{"compound": "monoclinic ZrO2", "space_group": "P21/c", "method": "r2SCAN", "largest principal value of the r2SCAN BTE lattice thermal conductivity tensor at 600 K [W/(m K)]": 5.90, "phonon mean free path at 50% cumulative lattice thermal conductivity at 600 K (BTE, r2SCAN) [nm]": 9.4, "isotropic average of the lattice thermal conductivity tensor at 600 K without isotopic disorder (phonon Boltzmann equation, r2SCAN meta-GGA) [W/(m K)]": 5.20, "four-phonon scattering fraction for heat-carrying modes at 600 K from the Boltzmann transport equation with r2SCAN [%]": 9}
{"compound": "Be2MgO8V2", "space_group": "P-3", "system": "temperature: 600", "method": "r2SCAN", "largest principal value of the r2SCAN BTE lattice thermal conductivity tensor at 600 K [W/(m K)]": 6.75, "isotropic average of the lattice thermal conductivity tensor at 600 K without isotopic disorder (phonon Boltzmann equation, r2SCAN meta-GGA) [W/(m K)]": 6.23, "four-phonon scattering fraction for heat-carrying modes at 600 K from the Boltzmann transport equation with r2SCAN [%]": 10, "phonon mean free path at 50% cumulative lattice thermal conductivity at 600 K (BTE, r2SCAN) [nm]": 19.1}
{"compound": "CeO8SrV2", "space_group": "I-4m2", "method": "r2SCAN", "largest principal value of the r2SCAN BTE lattice thermal conductivity tensor at 600 K [W/(m K)]": 2.92, "phonon mean free path at 50% cumulative lattice thermal conductivity at 600 K (BTE, r2SCAN) [nm]": 7.6, "isotropic average of the lattice thermal conductivity tensor at 600 K without isotopic disorder (phonon Boltzmann equation, r2SCAN meta-GGA) [W/(m K)]": 2.29, "four-phonon scattering fraction for heat-carrying modes at 600 K from the Boltzmann transport equation with r2SCAN [%]": 20}